compound & case & method & remark & Ru 3d5/2 binding energy (referenced to the Fermi level, calibrated to one measured line) [eV] & Ru 3d5/2 relative binding energy (substrate line set to zero) [eV] & initial-state Ru 3d5/2 chemical shift referenced to the substrate signal [eV] & final-state term of ΔE$_{B}$(Ru 3d5/2) relative to the substrate peak [eV] \\
\hline
clean Ru(0001) surface & surface Ru atom (bonded to 9 Ru, and to 2 C of the adsorbate; 0.1 Å above the adsorbate-free surface's top heavy atom; one of 2 alike) beside intact adsorbed CpH, θ = 0.99 nm⁻² & r²SCAN ΔSCF on r²SCAN+rVV10 geometries & its lab check passed, but had no case like this & 279.71 & -0.29 & -0.32 & 0.03 \\